Benchmark for Ca2NCl (R-3m)

Lattice constant c
- measured: 19.711 Å
- calculated, r²SCAN: 19.72 Å
- calculated, GGA-PBEsol: 19.58 Å

Lattice constant a
- measured: 3.666 Å
- calculated, r²SCAN: 3.647 Å
- calculated, GGA-PBEsol: 3.614 Å